Simulation summary

When the reaction Al* + 3 F* + 2 Hacac(g) → Al vacancy + AlF(acac)2(g) + 2 HF(g) at a top Al atom (originally bonded to 2 O and 2 F) on amorphous Al2O3 with 7.2 F per nm² (1.11 nm² cell) is calculated with rev-vdW-DF2//r²SCAN+rVV10 (remark: r2SCAN+rVV10 missed its lab check on which materials etch; one patch of a glass that a learned potential made; the surface is metastable, as it has a lower form), the overall reaction energy per atom removed is 1.89 eV.
We ran ωB97M-V//r²SCAN+rVV10 on the reaction Zr* + 4 F* + NH3(g) → Zr vacancy + ZrF3(NH2)(g) + HF(g) at a top Zr atom (originally bonded to 6 F) on (100) surface of β-ZrF$_{4}$ (1.54 nm² slab cell) (remark: r2SCAN+rVV10 missed its lab check on which materials etch) and found that its overall reaction energy per atom removed is 4.71 eV.
When the reaction Sc* + 3 F* + 2 Hacac(g) → Sc vacancy + ScF(acac)2(g) + 2 HF(g) at a top Sc atom (originally bonded to 5 F) on fivefold site of ScF$_{3}$(100) (1.62 nm² slab cell) is calculated with HSE06-D3(BJ)//r²SCAN+rVV10 (remark: r2SCAN+rVV10 missed its lab check on which materials etch; the vacancy's form may be peculiar to r2SCAN+rVV10), the overall reaction energy per atom removed is 4.60 eV.
When the reaction Al* + 3 F* + 2 NH3(g) → AlF3(NH3)2(g) at the added Al atom (originally bonded to 5 F) on α-AlF$_{3}$(01-12) carrying one AlF$_{3}$ adspecies (1.92 nm² slab cell) is calculated with rev-vdW-DF2//r²SCAN+rVV10 (remark: not checked against measurements), the overall reaction energy per atom removed is 0.30 eV.
We ran r²SCAN+rVV10 on the etch reaction SnF4(s) + 2 CH4(g) → SnF2(CH3)2(g) + 2 HF(g) of bulk SnF4 (I4/mmm) and found that its overall reaction energy per atom removed is 3.21 eV.
We ran HSE06-D3(BJ)//r²SCAN+rVV10 on the reaction Hf* + 4 F* + 2 HCOOH(g) → Hf vacancy + HfF2(HCOO)2(g) + 2 HF(g) at a top Hf atom (originally bonded to already come out onto the surface, 6.3 Å from its site, and has 6 F) on fluorinated m-HfO$_{2}$(-111), F areal density 18.3 × 10¹⁴ cm⁻² (with surface reconstruction, 1.31 nm² surface cell) (remark: r2SCAN+rVV10 missed its lab check on which materials etch; the surface has many rebuilt forms, and lower ones may exist; the surface is metastable, as it has a lower form) and found that its overall reaction energy per atom removed is 2.98 eV.
We ran ωB97M-V//r²SCAN+rVV10 on the etch reaction NiF2(s) + Hacac(g) → NiF(acac)(g) + HF(g) of crystalline NiF$_{2}$ (P42/mnm) (remark: only r2SCAN+rVV10 has a lab check's verdict) and found that its overall reaction energy per atom removed is 2.66 eV.
When the reaction Hf* + 4 F* + 2 pyridine(g) → Hf vacancy + HfF4(py)2(g) (py = pyridine) at a top Hf atom (originally bonded to 5 F and 1 O) on amorphous HfO2 with 6.7 F per nm² (1.19 nm² cell) is calculated with r²SCAN+rVV10 (remark: not checked against measurements; one patch of a glass that a learned potential made; the surface is metastable, as it has a lower form), the overall reaction energy per atom removed is 2.04 eV.